substitutional B on the Zr site in amorphous Zr41Si11N48 (averaged over sites) was studied in r2SCAN meta-GGA (remark: not checked against measurements; a learned potential made the glass; some hops don't start from their lowest state; sites were chosen for an easy hop of the host's atom), where its vacancy-mediated migration barrier into an adjacent Zr vacancy equals 1.27 eV.

substitutional Ag on the Zr site in amorphous Zr41Si11N48 (averaged over sites) was studied in r2SCAN meta-GGA (remark: not checked against measurements; a learned potential made the glass; some hops don't start from their lowest state; other atoms move most in some hops; sites were chosen for an easy hop of the host's atom), where its vacancy-mediated migration barrier into an adjacent Zr vacancy equals 0.19 eV.